formula, space group, theory, volume [Å³ per atom]
Lu2Al2GaN5, R-3m, optB88-vdW, 10.8